First-principles data

Task: estimate the DFT-r2SCAN result for trigonal KIn(BF4)2 (P-3, #147).
Answer: hole mass (in the ab plane) 4.1 m_e

Task: estimate the r2SCAN+rVV10 result for Cs3As2Br9 (P-3m1).
Answer: hole mass (in the ab plane) 2.6 m_e and hole mass (along c) 0.54 m_e

Task: estimate the r2SCAN+rVV10 result for monoclinic Ca2YPaSb4 (P2/m, #10).
Answer: hole mass (along b) 0.43 m_e, hole mass (along [101]) 0.46 m_e and hole mass (along [10−1]) 2.1 m_e

Q: What does DFT-r2SCAN give for triclinic InCr5S8 (P1, #1)?
A: The hole mass (at 10° from the normal to the ac plane) is 3.5 m_e, the hole mass (at 29° from a) is 6.7 m_e and the hole mass (at 16° from [10−1]) is 14 m_e.

Q: What does DFT-r2SCAN give for monoclinic KCuRuF6 (C2, #5)?
A: The hole mass (at 2° from a) is 47 m_e.

Task: estimate the r2SCAN+rVV10 result for hexagonal KHg2O2I (P6222, #180).
Answer: hole mass (in the ab plane) 0.98 m_e

Q: What does r2SCAN+rVV10 give for Pb3MgCl8 (R-3m)?
A: The hole mass (in the ab plane) is 1.6 m_e and the hole mass (along c) is 3.2 m_e.

Q: What does r2SCAN+rVV10 give for monoclinic KCuSeBr6 (C2, #5)?
A: The hole mass (along a) is 9.6 m_e, the hole mass (along b) is 9.9 m_e and the hole mass (normal to the ab plane) is 25 m_e.

Task: estimate the r2SCAN+rVV10 result for triclinic C13H14N2O (P-1, #2).
Answer: hole mass (at 8° from [011]) 1.1 m_e, hole mass (at 5° from the normal to the bc plane) 2.7 m_e and hole mass (at 20° from [1−11]) 17 m_e

Q: What does r2SCAN+rVV10 give for orthorhombic K2LiSrCl5 (Cmc21, #36)?
A: The hole mass (along c) is 2.7 m_e and the hole mass (along a) is 6.0 m_e.

Task: estimate the DFT-r2SCAN result for Na2CrO4 (Cmcm).
Answer: hole mass (along a) 3.1 m_e, hole mass (along b) 4.0 m_e and hole mass (along c) 5.9 m_e

Q: What does r2SCAN+rVV10 give for rhombohedral Bi2GeS4 (R-3m, #166)?
A: The hole mass (in the ab plane) is 0.63 m_e and the hole mass (along c) is 0.40 m_e.

Q: What does r2SCAN+U+rVV10 give for rhombohedral CsTlV2Br8 (R-3, #148)?
A: The hole mass (in the ab plane) is 3.0 m_e and the hole mass (along c) is 9.7 m_e.

Q: What does DFT-r2SCAN give for Rb3Na(CO3)2 (P-3m1)?
A: The hole mass (in the ab plane) is 3.0 m_e.

Task: estimate the DFT-r2SCAN result for Y2MgPtO6 (P21/c).
Answer: hole mass (along b) 1.9 m_e, hole mass (at 9° from a) 2.1 m_e and hole mass (at 9° from the normal to the ab plane) 2.6 m_e

Task: estimate the r2SCAN+U result for Li2Mn2OF6 (P-1).
Answer: hole mass (at 20° from [1−10]) 6.0 m_e and hole mass (at 8° from [110]) 18 m_e